Simulation summary

| crystal | system | theory | remark | harmonic freq. (intensity-weighted avg.) [1/cm] | harmonic band position after H → D exchange [1/cm] |
|---|---|---|---|---|---|
| amorphous SiO2 with 2.1 OSiMe3 and 2.1 OH per nm² | band of the rock of CH3 bonded to Si (the 3rd highest in wavenumber of 3 such; 4 modes per cell), 1.5 nm² cell | r2SCAN+rVV10 | such values missed their lab check in r2SCAN+rVV10; one small patch, and a learned potential made the glass | 682 | 521 |